Simulation summary

Q: What does r²SCAN give for an O atom (bonded to 2 In, 1 Ga and 1 Zn; 2.73 Å from the defect) at an O vacancy holding two H (charge 0; as two H on metals; the missing O was bonded to 2 In and 1 Ga; nearest metals Ga at 1.9 Å, In at 2.0 Å, In at 2.5 Å, Zn at 3.1 Å and Ga at 3.4 Å) in amorphous phase of InGaZnO4 (3 K/ps quench) (remark: such values missed their lab check; a learned potential made the glass)?
A: The nuclear quadrupole coupling constant C_Q of ¹⁷O is 2.98 MHz and the asymmetry η_Q of the quadrupole coupling tensor is 0.88.

Q: What does r2SCAN-D4//ωB97X-D3(BJ) give for the gas-phase electron-impact dissociative ionization CrOF3 + e⁻ → O⁺ + CrF3 + 2e⁻ (remark: not checked against measurements)?
A: The thermodynamic threshold energy at 0 K is 18.33 eV.